Calculations on BiSeCl in P6_3mc with HSE06+D3 yield a calculated minimum direct band gap of 2.088 eV. With DD-PBE0, we obtain for PbCdBr2I2 in C2/m a calculated minimum direct band gap of 4.032 eV. Calculations on SrV2O6 in C2/m (at 4 GPa) with DD-r²SCANH yield a calculated minimum direct band gap of 4.701 eV. Calculations on Na2TeI6 in P-31m (using the Ag2TeI6 cell parameters) with HSE06+D3 yield a calculated minimum direct band gap of 2.524 eV. Calculations on In3Al2As5 in I-4m2 with MS-PBEl yield a calculated minimum direct band gap of 0.588 eV. With MS2, we obtain for LiZrRuBi in F-43m a calculated minimum direct band gap of 1.227 eV. With hybrid DFT (HSE06), we obtain for Ba2ZnWO6 in I4/mmm (using the Sr2ZnWO6 cell parameters) a calculated minimum direct band gap of 4.772 eV. With HISS, we obtain for CuHg2GaTe4 in Cm (using the CuHg2InTe4 cell parameters) a calculated minimum direct band gap of 0.462 eV. With hybrid DFT (HSE06), we obtain for SnCd3Te4 in I-42m a calculated minimum direct band gap of 2.034 eV. Calculations on Mg5ZnO6 in P-4m2 (at 3 GPa) with hybrid DFT (HSE06) yield a calculated minimum direct band gap of 4.021 eV. With LC-ωPBE, we obtain for Ba2LaNbO6 in C2/m (ε_[100] = -1%, uniaxial) a calculated minimum direct band gap of 10.19 eV, a strain energy of 0.853 meV/atom and a uniaxial normal stress (compression negative) of -1.708 GPa. With DFT (r2SCAN), we obtain for BiVO4 in C2/m (using the InVO4 cell parameters) a calculated minimum direct band gap of 2.349 eV. With DFT-LDA, we obtain for Ca4PBr5 in C2/m a calculated minimum direct band gap of 1.943 eV. With DFT-LDA, we obtain for Mg2SeTe in R-3m (external pressure of 4 GPa) a calculated minimum direct band gap of 1.360 eV. Experimentally, LiInTe2 (tetragonal, I-42d) has a band gap of 1.5 eV (direct). With WC, we obtain for LiInTe2 in P-3m1 a calculated minimum direct band gap of 0.854 eV. With HSE06+D3, we obtain for AlS in Fmm2 a calculated minimum direct band gap of 3.378 eV. Calculations on Zn2Sb2O7 in C2/c with r²SCAN+D3(BJ) yield a calculated minimum direct band gap of 2.395 eV. Calculations on AuH4WNS4 in I-4 (using the AgH4WNS4 cell parameters) with rVV10 yield a calculated minimum direct band gap of 1.598 eV. Calculations on ZnSnF6 in R-3 (-1.5% (0001) biaxial strain) with hybrid DFT (HSE06) yield a calculated minimum direct band gap of 6.375 eV. Calculations on CrTe2 in P6_3/mmc with hybrid DFT (HSE06) (remark: not the ground state; doubtful) yield a calculated minimum direct band gap of 0.930 eV. Calculations on Cd4HgS4Te in Imm2 (ε_biax = +2% in the (001) plane, all other strains zero) with hybrid DFT (HSE06) yield a calculated minimum direct band gap of 1.052 eV, a strain energy of 7.671 meV/atom and a mean in-plane normal stress in the tension-positive convention of 2.153 GPa. With r²SCAN+rVV10, we obtain for Sr4GeS5 in I4 (external pressure of 4 GPa) a calculated minimum direct band gap of 2.782 eV. Calculations on Rb2ZrCl6 in P-3m1 with CAM-B3LYP yield a calculated minimum direct band gap of 7.946 eV. With r²SCAN+rVV10, we obtain for W4SeTe7 in Cm (ε_[001] = +1.6%, uniaxial) a calculated minimum direct band gap of 0.913 eV. Calculations on InAl2PAs2 in P3m1 (ε_[0001] = +1%, uniaxial) with r²SCAN+D3(BJ) yield a calculated minimum direct band gap of 1.394 eV. With hybrid DFT (HSE06), we obtain for thortveitite-type Sc2Ge2O7 a calculated minimum direct band gap of 6.412 eV. Calculations on hexagonal perovskite BaNiO3 (+1.5% (10-10) biaxial strain) with DFT (PBEsol) yield a calculated minimum direct band gap of 1.156 eV. Calculations on YSF in Pnma with r²SCAN+D3(BJ)+SOC yield a calculated minimum direct band gap of 3.313 eV. Calculations on RbO3Cl in P2_1/m (using the KO3Cl cell parameters) with DFT (r2SCAN) yield a calculated minimum direct band gap of 6.035 eV. Calculations on Al2PSb in R3m (external pressure of 1 GPa) with hybrid DFT (HSE06) yield a calculated minimum direct band gap of 1.233 eV. Calculations on SrMgGe in Pnma (on the lattice of SrMgSi) with HSE12 yield a calculated minimum direct band gap of 0.559 eV. With hybrid DFT (HSE06), we obtain for Ag2HgGeSe2Te2 in Fmm2 (ε_[100] = +3%, uniaxial) a calculated minimum direct band gap of 0.466 eV, a strain energy of 3.097 meV/atom and a uniaxial normal stress (compression negative) of 1.038 GPa.